Calculated properties

Formula; Symmetry; System; Functional; Average DOS within approximately ±0.4 eV of the Fermi level [states/eV per atom]
Ti6P2O; C2/m; -; HSE06; 0.444
Ag2CaIn2; #69; substitutional Zr on the Ca site, substituted fraction x = 1/6; SOGGA11; 0.429